compound; symmetry; functional; magnetic anisotropy constant [MJ/m³]; magnetic anisotropy energy [meV per magnetic atom]
MnTiS4; P2/m, No. 10; r2SCAN+SOC; 0.022; 0.015